Simulation summary

Crystal, Case, Functional, Remark, Mean energy of the majority-spin Sb p level in the conduction band (above the valence band edge) [eV], Bottom of the majority-spin Sb p level in the conduction band (above the valence band edge) [eV], Top of the majority-spin Sb p level in the conduction band (above the valence band edge) [eV], Filling of the majority-spin Sb p level in the conduction band [%], Share on Sb of the majority-spin Sb p level in the conduction band [%]
"substitutionally Sb-doped MgZnO₂ (Pmc21, 12.5% of Zn sites, 2.6×10²¹ cm⁻³)", "ordered alloy, neutral dopant supercell, cell not relaxed after doping (undoped r2SCAN lattice), m site, no spin-orbit", LAK on r2SCAN geometries, "not checked against measurements; the host is distorted throughout the cell; another form is close in energy, and other methods may prefer it", 5.04, 4.17, 6.44, 0.0, 42